Task: estimate the r2SCAN+D4 result for rhombohedral BiAlO$_{3}$.
Answer: volume per atom 11.0 Å³ per atom

Q: What does r2SCAN+D4 give for LiCuTe (P4/nmm)?
A: The theoretical density is 5.84 g/cc and the energy relative to the most stable decomposition products is 43 meV per atom.

Q: What does r2SCAN+rVV10 give for AgSc$_{2}$PTe$_{2}$ (R3m)?
A: The volume per atom is 24.7 Å³ per atom.

Q: What does r²SCAN give for K$_{3}$W$_{2}$Co$_{4}$As$_{6}$ (I$\bar{4}$m2)?
A: The volume per atom is 20.5 Å³ per atom.

Task: estimate the RPBE result for Cu(111) (T = 400 °C, p = 50 Pa) (remark: counted from water less hydrogen).
Answer: energy of adsorbed oxygen 1.04 eV

Task: estimate the r2SCAN+rVV10 result for BaSiO$_{3}$ (P2$_{1}$2$_{1}$2$_{1}$).
Answer: volume per atom 15.8 Å³ per atom

Task: estimate the LDA (rigid bands) result for H|Ge2|CH3 at −2.5% strain with 12×10¹² electrons per cm².
Answer: Stark contribution to the band-gap shift -14 meV, gate electrode voltage 2.14 V and capacitive equivalent thickness 2.07 nm

Task: estimate the ΔSCF with r2SCAN result for hBN:C,O,Be [C_B at (0,0), (1,-1), (2,0) + C_N at (-1,-1), (0,0), (1,-1) + O_N at (-1,-2) + Be_B at (0,-1), strain ε = (−1%, −1%)].
Answer: E(triplet) − E(ground state) 1.34 eV